DFT results

crystal & symmetry & system & functional & remark & result & observed \\
\hline
delta-WN & P6̄m2, hexagonal & shear strain of +2.25% between the [0001] and [11̄00] directions & OFR2 & - & DOS near EF (about ±0.2 eV) 0.517 states/eV per atom; Fermi velocity averaged over the Fermi surface 6.946 10⁵ m/s; total energy per atom referenced to zero strain 1.869 meV/atom; shear stress τ 2.628 GPa & - \\
orthorhombic TiWNi₂Al₄ & Pmm2, orthorhombic & - & EAM (force field) & doubtful: it relaxed to a cell whose proportions differ from the given one's by over 8% & average volume per atom 15.9 Å³/atom & - \\
triclinic C₆H₁₂N₂O₈ & P1̄, triclinic & 6 GPa & r²SCAN+D3(BJ) & - & reciprocal of the direction-averaged inverse hole effective mass 1.801 m0 & - \\
tetragonal CaMgAuSi₂ & I4̄m2, tetragonal & - & r²SCAN & - & DOS near EF (about ±0.2 eV) 0.197 states/eV per atom; GH 51.15 GPa; E_VRH 126.6 GPa; C11 141.2 GPa; C12 40.78 GPa; C13 47.71 GPa & - \\
rhombohedral MgIrF₆ & R3̄, rhombohedral & - & PBEsol+SOC & - & net magnetization 0.04 μB per atom & - \\
orthorhombic Al₂InAs₃ & Cmc2₁, orthorhombic & under uniaxial strain of -0.75% in the [001] direction & sX-LDA & - & theoretical smallest valence-to-conduction band gap at the same k-point 1.687 eV & - \\
monoclinic In₃PAsSb & Pm, monoclinic & under uniaxial strain of -2.4% in the [100] direction & PET-MAD-S 1.6+D3(BJ) (machine-learned potential) & - & total energy per atom referenced to zero strain 3.411 meV/atom; tension-positive uniaxial stress -1.557 GPa & - \\
MgMnCu4Zn2 & P4/mmm & - & AM05 & - & DOS near EF (about ±0.4 eV) 0.370 states/eV per atom; highest spin moment of any atom 3.428 Bohr magnetons & - \\
tetragonal Fe₂ZrSi₂ & I4/mmm, tetragonal & - & LDA & doubtful: it includes the strain energy of another functional's geometry & heat of formation -0.70 eV/atom & - \\
rhombohedral S & - & - & evGW@r²SCAN & - & theoretical energy band gap 4.69 eV & S (orthorhombic, Fddd): band gap 2.6 eV \\
Pt2Ni3Pb4 & P3m1 & at 6 GPa & PET-OMat-S (machine-learned potential) & - & average volume per atom 18.6 Å³/atom & - \\
orthorhombic Tl₂AgSb & Amm2, orthorhombic & 2 GPa & r²SCAN & - & DOS near EF (about ±0.2 eV) 0.308 states/eV per atom; Fermi velocity averaged over the Fermi surface 8.424 10⁵ m/s & - \\
orthorhombic Zr₅Tl & Amm2, orthorhombic & - & r²SCAN-L & doubtful: it includes the strain energy of another functional's geometry & heat of formation 0.01 eV/atom & - \\
orthorhombic InOBr & Pmmn, orthorhombic & - & rev-vdW-DF2 & - & bulk modulus B 34 GPa & - \\
monoclinic CuSiS₂Se & C2/m, monoclinic & - & rev-vdW-DF2 & - & average distance from the Cu site to its 4 nearest neighbors 2.375 Å & - \\
tetragonal Mn₃FeAl₄ & P4/mmm, tetragonal & - & LDA (VWN) & - & DOS near EF (about ±0.2 eV) 0.806 states/eV per atom; spin polarization near EF -54.19 %; highest spin moment of any atom 1.990 Bohr magnetons & - \\